Computed values

SnSi3O8 (Cmmm) / PBEsol+D3(BJ) / calculated max. energy gap near EF: 3.196 eV / calculated energy gap between occupied and unoccupied states: 3.196 eV
monoclinic Sb2OTe2 (C2/m), freestanding sheet, 2 monolayers / HSEsol / ionization energy: 4.93 eV
rhombohedral Pt4BiSb7 (R3) / vdW-DF-cx (remark: doubtful: it includes the strain energy of another functional's geometry) / ΔH_mix relative to PtBi2 (Pa-3) and PtSb2 (Pa-3): 6.200 meV atom⁻¹
hexagonal MoSeTe (P6_3mc), neutral interstitial Se, 24 atoms/cell / PBE+D2 / calculated energy gap between occupied and unoccupied states: 0.000 eV